Computed values

monoclinic hafnia (P2$_{1}$/c), Sc–Nb complex ($\mathrm{Sc_{Hf}}$–$\mathrm{Nb_{Hf}}$), charge +1, spin 1/2, about C1 symmetry, nucleus: Hf with 7 O at 2.03 to 2.23 Å, 2.15 Å from the atom with the most spin
functional: PBEsol on HSE06 geometries
net unpaired spin inside the atomic Voronoi polyhedron: -0.010 electrons